Simulation summary

Q: What does DD-r2SCAN give for the F-As pair (F_i–As_Si) in alpha-quartz SiO2 in P3_221 (lowest formation energy configuration for each q) (remark: not checked against measurements)?
A: The relaxation volume ΔV_rel of the +1 charge state, Fermi energy at the valence band edge is 5.9 Å3 and the charge-state +1 relaxation volume, Fermi level pinned to the conduction band edge is 26.6 Å3.